Y2O3, S migration by the interstitial mechanism, bixbyite, charge +2 by r2SCAN meta-GGA (remark: this method missed its lab check) => migration energy for three-dimensional diffusion 1.25 eV
fluorite-type cobalt disilicide [Fm-3m], vacancy-assisted diffusion of substitutional Ta on Co sites by r2SCAN meta-GGA => migration barrier in all three dimensions 2.75 eV, energy of the highest-lying transition state in which the impurity atom moves 2.26 eV
3C-silicon carbide, Ge$_{\mathrm{i}}$ migration, neutral charge state by r2SCAN meta-GGA (remark: this method missed its lab check) => migration energy for three-dimensional diffusion 1.79 eV
zinc-blende cadmium telluride, In$_{\mathrm{i}}$ migration, 3+ charge state by RPA+ on r2SCAN's orbitals (remark: In r2SCAN a form with the displaced host atom further from the guest, or the host further rearranged, lies up to 0.6 eV below the lowest compact form; r2SCAN's gap at that k-point is only 0.49 eV in one structure, and the RPA is unsure at small gaps; this method missed its lab check) => migration energy for three-dimensional diffusion 0.95 eV